With PET-MAD-S 1.6 (machine-learned potential), we obtain for a sheet of GeC (+1.6% uniaxial strain along a shortest lattice vector) (remark: without LO-TO splitting) a highest phonon wavenumber at q = 0 (without LO–TO splitting) of 831 cm-1.
Calculations on LaCuO2 (space group No. 156) with PBE yield a calculated band gap of 0.00 eV.
With LDA, we obtain for manganous pyrophosphate (space group No. 14) (+0.8% isotropic strain within the (001) plane) (remark: not the ground state) a magnetization M of 0.91 Bohr magnetons per atom.
With PBE0@PBE, we obtain for bayerite (H3AlO3) (-2% isotropic strain within the (100) plane) a calculated min. direct gap of 8.428 eV.
Calculations on KBe2BO3H2 (space group No. 155) with SevenNet-l3i5 (machine-learned potential) yield a lowest ω_opt(Γ) (< 0 if imaginary) of 76.55 cm-1.
Calculations on ordered Sr0.5Ca0.5NbO3 (space group No. 123) with LDA (remark: doubtful: it includes the strain energy of another functional's geometry) yield a formation energy of -3.35 eV atom⁻¹.
With PBEsol, we obtain for a sheet of NbSSe an average DOS within approximately ±0.2 eV of the Fermi level of 0.918 states/eV per atom and an average two-dimensional elastic modulus E2D of 90.36 N/m.
Calculations on ordered HgS0.6Se0.4 (space group No. 8) with Stillinger-Weber (force field) yield a lowest ω_opt(Γ) (< 0 if imaginary) of 50.82 cm-1.
Calculations on NaHMn2O5 (space group No. 8) with BLYP (remark: not the ground state) yield a magnetization M of 0.70 Bohr magnetons per atom.
With PBE, we obtain for an isolated sheet of CoIrCl6 an electron affinity (EA) of 5.32 eV.
With SevenNet-0 (machine-learned potential), we obtain for GaAl2As3 (space group No. 156) (in the unit cell of GaAl2P3) a Voigt–Reuss–Hill shear modulus of 24.14 GPa, a VRH Young's modulus of 67.23 GPa, a single-crystal elastic constant C11 of 141.6 GPa, a single-crystal elastic constant C12 of 88.13 GPa, a single-crystal elastic constant C13 of 83.17 GPa and a single-crystal elastic constant C33 of 148.4 GPa.
Calculations on cadmium diarsenide (space group No. 98) (+2% isotropic strain within the (001) plane) with PBEsol yield an energy difference ΔE with respect to the unstrained lattice of 3.330 meV per atom and an average in-plane stress (tensile positive) of 1.177 GPa.
With rVV10, we obtain for ZnGeSe2 (space group No. 99) a formation energy of -0.09 eV atom⁻¹.
Calculations on ordered Cd0.75Zn0.25S0.375Se0.625 (space group No. 160) with PBE (remark: doubtful: it includes the strain energy of another functional's geometry) yield a formation energy of -0.45 eV atom⁻¹.
With r²SCAN, we obtain for ScGaO3 (space group No. 12) an atomic volume of 11.1 A^3/atom.
With HSE06, we obtain for ordered CuGa0.5Al0.5O2 (space group No. 10) a calculated min. direct gap of 2.848 eV.
Calculations on Ta2NbN3 (space group No. 189) with PET-MAD-S 1.6 (machine-learned potential) yield an atomic volume of 11.4 A^3/atom.
With PBEsol, we obtain for orthorhombic La2TiO5 (+1% isotropic strain within the (001) plane) an average electron effective mass of 2.12 mₑ.
With MACE-MPA-0 (machine-learned potential), we obtain for ReCrO4 (space group Immm) a lowest ω_opt(Γ) (< 0 if imaginary) of 121.5 cm-1.
With PET-OMat-S (machine-learned potential), we obtain for ordered Ta0.25Nb0.75P (space group No. 12) a formation energy of -0.57 eV atom⁻¹.
Calculations on ordered W0.5Mo0.5PI (space group No. 187) with r²SCAN+rVV10 yield a calculated band gap of 0.00 eV.
With RPBE, we obtain for berlinite AlPO4 (space group P3221) (remark: doubtful) a hole effective mass (harmonic mean over directions) of 3.958 mₑ.
Calculations on HfZr2CN2 (space group No. 107) with PBE yield an atomic volume of 12.3 A^3/atom.
Calculations on AgIn5S8 (space group F-43m) (-1% biaxial strain in the (001) plane) with PW91 yield an average DOS within approximately ±0.4 eV of the Fermi level of 0.049 states/eV per atom, an energy difference ΔE with respect to the unstrained lattice of 0.615 meV per atom and an average in-plane stress (tensile positive) of -0.432 GPa.